alpha-cristobalite SiO2 (101) surface carrying 4.9 × 10¹⁴ single silanols/cm², band of the symmetric C-H stretch of CH3 bonded to Si (3 modes per cell) at the reacting site before the step O-SiMe3* + WF6 → O-WF5* + SiMe3F (earlier: SiMe3(NMe2) binds at O-H and loses NMe2 as HNMe2), lateral cell size 1.6 nm² by PBEsol (remark: such values missed their lab check in r2SCAN+rVV10) -> ω_harm (intensity-weighted mean) 2945 1/cm
hydroxylated monoclinic HfO2(-111) with terminal and bridging OH densities of 2.3 and 2.3 nm⁻² respectively, band of the antisymmetric deformation of CH3 bonded to Al and Hf (the higher in wavenumber of 2 such; one mode per cell) at the reacting site after the step O-H* + AlMe3 → O-AlMe2* + CH4, lateral cell size 1.3 nm² by PBEsol (remark: such values missed their lab check in r2SCAN+rVV10; the product may have lower forms) -> band position (harmonic approximation) 1390 1/cm